- silicon (Fd-3m, no. 227), Pt substituting for Si at the Lomer dislocation, Burgers vector 1/2⟨110⟩, line along ⟨110⟩, glide plane (001), core structure: 5/7 ring, one defect per 15.4 Å of line: r2SCAN (remark: not checked against measurements; the crystal between the cell's cores is strongly sheared) transition level above the bulk valence band (+1/0, in the bulk) 0.25 eV, transition level above the bulk valence band (0/-1, in the bulk) 0.66 eV
- silicon carbide (P6<sub>3</sub>mc, no. 186), Ga_Si at the Si core of the basal-plane 30° Shockley partial dislocation, 4H polytype, Burgers vector 1/3⟨1-100⟩, line along ⟨11-20⟩, glide plane (0001), core structure: glide set, with its core atoms paired along the line, one defect per 12.3 Å of line: r2SCAN (remark: not checked against measurements) transition level above the bulk valence band (+1/-1, at the core) 1.12 eV, transition level above the bulk valence band (0/-1, in the bulk) 0.13 eV